Simulation summary

Q: What does DFT (r2SCAN) give for Bi4Ni3Th3 (I-43d)?
A: The density ρ is 12.06 g cm⁻³, the energy above the convex hull of competing phases is -124 meV atom⁻¹ and the cohesive energy per atom is 4.81 eV/atom.

Q: What does DFT (r2SCAN) give for HfLaO2N (Ima2)?
A: The density ρ is 8.68 g cm⁻³, the energy above the convex hull of competing phases is 0 meV atom⁻¹ and the cohesive energy per atom is 7.28 eV/atom.

Task: estimate the r²SCAN+U+rVV10 result for VLiBr4 (P2_1/c).
Answer: density ρ 4.29 g cm⁻³ and energy above the convex hull of competing phases 53 meV atom⁻¹

Task: estimate the r²SCAN+rVV10 result for WKOF5 (Cm).
Answer: density ρ 4.73 g cm⁻³ and cohesive energy per atom 5.04 eV/atom

Q: What does DFT (r2SCAN) give for Al2MgGe2 (P-3m1)?
A: The density ρ is 3.78 g cm⁻³, the cohesive energy per atom is 3.46 eV/atom and the DOS at the Fermi level is 0.091 per eV per atom.

Task: estimate the DFT (r2SCAN) result for Os4Na3O12 (R-3m).
Answer: density ρ 6.53 g cm⁻³, energy above the convex hull of competing phases 37 meV atom⁻¹, cohesive energy per atom 5.00 eV/atom and DOS at the Fermi level 0.35 per eV per atom

Q: What does DFT-PBE give for AlLa (Pm-3m)?
A: The density ρ is 5.00 g cm⁻³, the energy above the convex hull of competing phases is 59 meV atom⁻¹, the cohesive energy per atom is 4.18 eV/atom and the DOS at the Fermi level is 0.33 per eV per atom.
In the lab, AlLa (Cmcm) shows a density of 5.145 g/cm³ (X-ray density).

Q: What does DFT (r2SCAN) give for Ba2NdTaO6 (C2/m)?
A: The density ρ is 7.28 g cm⁻³ and the energy above the convex hull of competing phases is -47 meV atom⁻¹.

Q: What does DFT (r2SCAN) give for Be3Sc4Ge4 (C2/m)?
A: The density ρ is 4.68 g cm⁻³, the energy above the convex hull of competing phases is 116 meV atom⁻¹, the cohesive energy per atom is 4.50 eV/atom and the DOS at the Fermi level is 0.44 per eV per atom.

Task: estimate the DFT-PBE result for BeLiPS4 (I-4).
Answer: density ρ 2.13 g cm⁻³ and cohesive energy per atom 3.73 eV/atom

Task: estimate the DFT (r2SCAN) result for Na8O9P2 (R-3).
Answer: density ρ 2.42 g cm⁻³, energy above the convex hull of competing phases 94 meV atom⁻¹ and cohesive energy per atom 4.27 eV/atom

Q: What does DFT-PBE give for PtZr3 (Pm-3n)?
A: The density ρ is 9.59 g cm⁻³, the energy above the convex hull of competing phases is 6 meV atom⁻¹, the cohesive energy per atom is 6.60 eV/atom and the DOS at the Fermi level is 1.29 per eV per atom.

Q: What does DFT-PBE give for Co3NbB2 (R-3m)?
A: The density ρ is 8.24 g cm⁻³, the energy above the convex hull of competing phases is -45 meV atom⁻¹, the cohesive energy per atom is 6.24 eV/atom and the DOS at the Fermi level is 0.37 per eV per atom.

Task: estimate the r²SCAN+rVV10 result for SrBi4Te4 (P-3m1).
Answer: density ρ 7.46 g cm⁻³, energy above the convex hull of competing phases 40 meV atom⁻¹, cohesive energy per atom 3.03 eV/atom and DOS at the Fermi level 0.02 per eV per atom

Task: estimate the r²SCAN+rVV10 result for Bi2Ni (Pmma).
Answer: density ρ 11.11 g cm⁻³, energy above the convex hull of competing phases 60 meV atom⁻¹, cohesive energy per atom 3.28 eV/atom and DOS at the Fermi level 0.58 per eV per atom

Q: What does DFT (r2SCAN) give for BaSrCaZn3 (Amm2)?
A: The density ρ is 3.97 g cm⁻³, the energy above the convex hull of competing phases is 41 meV atom⁻¹, the cohesive energy per atom is 1.91 eV/atom and the DOS at the Fermi level is 0.89 per eV per atom.

Q: What does DFT (r2SCAN) give for RhGe3BP4 (P1)?
A: The density ρ is 5.12 g cm⁻³, the energy above the convex hull of competing phases is 52 meV atom⁻¹ and the cohesive energy per atom is 4.44 eV/atom.

Task: estimate the DFT (r2SCAN) result for YNaTe2 (R-3m).
Answer: density ρ 4.80 g cm⁻³, energy above the convex hull of competing phases -103 meV atom⁻¹ and cohesive energy per atom 4.02 eV/atom

Task: estimate the r²SCAN+U result for VCrSr2O6 (P6_3mc).
Answer: density ρ 5.17 g cm⁻³ and energy above the convex hull of competing phases 95 meV atom⁻¹

Task: estimate the r²SCAN+rVV10 result for Hf2TeBr6 (C2/m) (without spin polarization).
Answer: density ρ 5.58 g cm⁻³ and cohesive energy per atom 4.19 eV/atom

Task: estimate the DFT (r2SCAN) result for MgAcPTe (P2_1/c).
Answer: density ρ 5.79 g cm⁻³, energy above the convex hull of competing phases 77 meV atom⁻¹ and cohesive energy per atom 4.08 eV/atom

Q: What does r²SCAN+U give for TiVF6 (R3)?
A: The density ρ is 3.23 g cm⁻³ and the energy above the convex hull of competing phases is 112 meV atom⁻¹.

Task: estimate the r²SCAN+rVV10 result for RbVS2 (C2/c).
Answer: density ρ 3.06 g cm⁻³, energy above the convex hull of competing phases 72 meV atom⁻¹ and cohesive energy per atom 4.29 eV/atom

Task: estimate the r²SCAN+rVV10 result for TiK2At2I4 (P4/mnc).
Answer: density ρ 4.95 g cm⁻³ and energy above the convex hull of competing phases 9 meV atom⁻¹

Q: What does r²SCAN+rVV10 give for As4S4N2H6 (C2)?
A: The density ρ is 2.66 g cm⁻³, the energy above the convex hull of competing phases is 28 meV atom⁻¹ and the cohesive energy per atom is 3.25 eV/atom.

Q: What does DFT (r2SCAN) give for Heusler SnMnRh2?
A: The density ρ is 10.31 g cm⁻³ and the cohesive energy per atom is 4.94 eV/atom.

Q: What does r²SCAN+U give for WCrO3F3 (R3)?
A: The density ρ is 5.46 g cm⁻³ and the energy above the convex hull of competing phases is 6 meV atom⁻¹.

Q: What does r²SCAN+rVV10 give for CrAlO4H2 (P-3m1)?
A: The density ρ is 3.78 g cm⁻³, the energy above the convex hull of competing phases is 39 meV atom⁻¹ and the cohesive energy per atom is 5.17 eV/atom.

Q: What does r²SCAN+rVV10 give for Gd3AgO5 (R3m)?
A: The density ρ is 7.76 g cm⁻³, the energy above the convex hull of competing phases is 74 meV atom⁻¹ and the cohesive energy per atom is 6.47 eV/atom.

Task: estimate the DFT (r2SCAN) result for IrCsO4 (I4_1/amd).
Answer: density ρ 5.20 g cm⁻³, energy above the convex hull of competing phases 128 meV atom⁻¹ and cohesive energy per atom 4.08 eV/atom

Q: What does DFT (r2SCAN) give for YLiS2 (R-3m)?
A: The density ρ is 3.25 g cm⁻³, the energy above the convex hull of competing phases is -46 meV atom⁻¹ and the cohesive energy per atom is 5.02 eV/atom.

Task: estimate the DFT (r2SCAN) result for Cu(HCO2)2 (P2_1/c).
Answer: density ρ 2.56 g cm⁻³, energy above the convex hull of competing phases 160 meV atom⁻¹ and cohesive energy per atom 4.78 eV/atom